First-principles data

YNi4Cd [F-43m], +1% biaxial strain in the (001) plane, other dimensions held | SCAN+rVV10 | density of states within about 0.2 eV of the Fermi level: 0.664 states/eV per atom
nickel titanate [R32], R32 ordering, 88% unlike pairs | r²SCAN (remark: not the ground state) | formation energy: -2.48 eV per atom; vs experimental value: NiTiO3 (trigonal): formation enthalpy = -1202.1 kJ/mol, or -2.4918 eV/atom (298 K)
Sr₂MnGa₂O₆ [R-3m], under an applied pressure of 5 GPa | GGA-PBEsol | volume: 13.3 Å³ per atom
Ti₃TaC₃ [Cmcm], +1.6% (010) biaxial strain, out-of-plane dimension fixed | mBEEF | density of states within about 0.4 eV of the Fermi level: 0.366 states/eV per atom
Ba2Cu2AsSbF2 [P4mm], +2.4% biaxial strain in the (001) plane, other dimensions held | r²SCAN | mean distance to the nearest neighbour: 2.599 Å | shortest distance from F to its first shell of neighbours: 2.667 Å | longest distance from F to its first shell of neighbours: 2.695 Å
VPdTe₄ [Cm] | rev-vdW-DF2 | density of states within about 0.2 eV of the Fermi level: 0.647 states/eV per atom | spin polarisation near the Fermi level: 29.09 % | largest spin moment on one atom: 0.859 μB
Ga4As3Bi [P-43m], +4.5% shear strain between [001] and [110] | GGA-PBEsol (remark: doubtful: the k-mesh, or the interpolation on it, may be too coarse) | energy relative to the unstrained cell: 6.262 meV/atom | shear stress: 1.874 GPa
Ga3Al5N8 [Pm], Pm order with 58% unlike pairs | r²SCAN | formation energy: -1.31 eV per atom
AlB4NSb4 [R3m], at 5 GPa | SevenNet-0 (machine-learned potential) (remark: doubtful: it relaxed to a cell whose proportions differ from the given one's by over 8%) | volume: 16.8 Å³ per atom
ZrV₂O₆ [Cm], ↑↑↓ spin order | r²SCAN | largest spin moment on one atom: 1.022 μB | energy relative to the parallel start: 26.35 meV per V atom
GaB₃N₃As [P3m1] | SevenNet-l3i5 (machine-learned potential) | volume: 9.3 Å³ per atom
RbTlAg₂Te₂ [P-3m1], P-3m1 ordering, 25% unlike pairs | GGA-PBEsol | volume: 30.7 Å³ per atom
TiNiSi₂ [P4/mmm] | GGA-PBEsol | density: 5.434 g/cm³ | mean distance to the nearest neighbour: 2.571 Å | lattice constant a: 3.771 Å | lattice constant c: 3.496 Å | mean distance from the Ni site to its 12 nearest neighbours: 2.603 Å
Sn₂GeS₆ [R-3], under an applied pressure of 3 GPa | rev-vdW-DF2 | electron effective mass: 0.32 electron masses
Ni₅GaP [P4/mmm], ε_biax = +1.6% in the (100) plane | HSE12 | calculated band gap: 0.00 eV
C₆H₂Cl₂O₄ [P2₁/c], ε_biax = +2% in the (001) plane | rVV10 | electron effective mass: 4.16 electron masses